Hf5AlN4 [I4/m, no. 87], at 6 GPa by optB88-vdW -> mean density of states in a window of roughly ±0.2 eV centred on E_F 0.313 states/eV per atom